At the r2SCAN meta-GGA level, Mg at the Σ9 (114)[1-10] symmetric tilt grain boundary in fcc Ir (most stable site, one solute atom per 1.25 nm²) shows a shortest Mg-Ir distance from the solute of 2.67 Å, a Q<sub>Bader</sub>(Mg solute) of 1.66 e and a Mg solute Voronoi volume of 16.5 Å^3.